Simulation summary

1. Ta-Ru compound TaRu$_{2}$ [Pnma], slab: large: RPBE adsorption energy of H by RPBE -0.66 eV
2. Mg8OsAu8Sn10 [I-4m2], (100) surface: RPBE adsorption energy of H by RPBE 0.01 eV, adsorption energy of S by RPBE -0.86 eV, adsorption energy of H less that of S by RPBE 0.87 eV